{"compound": "CaPdH2 (calcium palladium hydride)", "space_group": "P4/mmm, No. 123", "method": "r²SCAN+rVV10", "volume [Å³/atom]": 12}
{"compound": "SbPTe3", "space_group": "R3m, No. 160", "method": "hybrid DFT (HSE06)", "calculated least direct gap [eV]": 0.42}
{"compound": "CaPbTi2O6 (calcium lead titanium oxide)", "space_group": "Pmn21, No. 31", "method": "hybrid DFT (HSE06)", "calculated band gap [eV]": 2.9}
{"compound": "ZnThN2 (zinc thorium nitride)", "space_group": "Cmc21, No. 36", "method": "DFT (r2SCAN)", "electronic permittivity": 7.19}
{"compound": "K2BrClF2", "space_group": "Cm, No. 8", "method": "r²SCAN+rVV10", "volume [Å³/atom]": 28}
{"compound": "Na3O (sodium oxide)", "space_group": "P-3m1, No. 164", "method": "r²SCAN+rVV10", "volume [Å³/atom]": 20}
{"compound": "PbZr(AsO4)2", "space_group": "I-4, No. 82", "method": "DFT (r2SCAN)", "density [g/cm³]": 6.69, "energy above competing phases [meV/atom]": 85, "cohesive energy [eV/atom]": 4.98}
{"compound": "intermetallic Hf6RuPb2", "space_group": "P-62m, No. 189", "method": "linear response in PBEsol", "electron-phonon coupling λ": 0.69}
{"compound": "intermetallic TlPbBi", "space_group": "P-6m2, No. 187", "method": "isotropic Eliashberg theory in PBEsol", "superconducting temperature by isotropic Eliashberg theory [K]": 3.9}
{"compound": "sodium lutetium tetrafluoride (NaLuF4)", "space_group": "I41/amd, No. 141", "method": "DFT (r2SCAN)", "shear modulus [GPa]": 40, "Young's modulus [GPa]": 103}
{"compound": "Fe3V3AsSe3", "space_group": "R3m, No. 160", "method": "DFT (r2SCAN)", "largest atomic moment [μB]": 2.37, "magnetisation [T]": 0.00, "size of the spin polarisation at Fermi level [%]": 100, "lead of parallel spins over the best other order [meV per magnetic atom]": -166}
{"compound": "m-zirconium(IV) oxide", "method": "DFT (r2SCAN)", "electronic permittivity": 4.88, "measured": "ZrO2 (phase not stated): electronic permittivity = 4.8 (from refractive index squared)"}
{"compound": "NdAgTe2 (neodymium silver telluride)", "space_group": "P21212, No. 18", "system": "temperature: 300", "method": "DFT (r2SCAN)", "lattice thermal conductivity along c at 300 K by the Boltzmann equation in r2SCAN [W/(m K)]": 0.63}
{"compound": "Be2BrF3", "space_group": "P21", "method": "hybrid DFT (HSE06)", "calculated band gap [eV]": 6.8}
{"compound": "Li4(O2)F3", "space_group": "C2/m, No. 12", "method": "DFT (r2SCAN)", "calculated least direct gap [eV]": 1.05}
{"compound": "intermetallic Hf2NbIn", "space_group": "Fm-3m, No. 225", "method": "r²SCAN+rVV10", "volume [Å³/atom]": 20}
{"compound": "Cs2S3", "space_group": "Cmc21", "method": "GW (G0W0 from r²SCAN)", "calculated band gap [eV]": 3.4}
{"compound": "caesium lead fluoride (CsPbF3)", "space_group": "R3c, No. 161", "method": "hybrid DFT (HSE06)", "energy of formation [eV/atom]": -2.6}
{"compound": "CsMg4Ga2Ge2 (cesium magnesium gallium germanide)", "space_group": "P4/mmm, No. 123", "method": "DFT (r2SCAN)", "energy of formation [eV/atom]": -0.1}
{"compound": "Si12O23", "space_group": "C2, No. 5", "method": "DFT (r2SCAN)", "net moment [μB/atom]": 0.0}
{"compound": "SrSnP", "space_group": "P4/nmm", "method": "r²SCAN+rVV10, from the optical spectrum", "plasma energy of the free electrons [eV]": 4.15}
{"compound": "K3Au3P2 (potassium gold phosphide)", "space_group": "R-3m, No. 166", "system": "temperature: 600, carriers: holes, doping: 19", "method": "phonons at Γ and the response to a field (r²SCAN+rVV10)", "static permittivity, as AMSET was given it": 13.2, "polar phonon's effective energy [meV]": 16}
{"compound": "MgNb2Si2 (magnesium niobium silicide)", "space_group": "P4/mbm, No. 127", "system": "wavelength: 633, thickness: 10", "method": "DFT (PBEsol)", "yellowness b*": 1, "chroma C*": 4, "share of sunlight that a flat surface absorbs [%]": 51, "transmittance of daylight through a film 10 nm thick [%]": 19, "width of the hyperbolic range of photon energy [eV]": 0.00, "contrast of the reflectance between polarisations at 633 nm [points]": 6}
{"compound": "Mg3Pt3ZnGe3", "space_group": "P3m1", "method": "DFT (r2SCAN)", "share of sunlight that a flat surface absorbs [%]": 38, "plasmonic quality −ε1/ε2 at 633 nm": 0.61, "reflectance at 633 nm [%]": 56, "transmittance of daylight through a film 10 nm thick [%]": 48, "contrast of the reflectance between polarisations at 633 nm [points]": 14, "ratio of the second-greatest to the greatest of the three principal plasma energies": 1}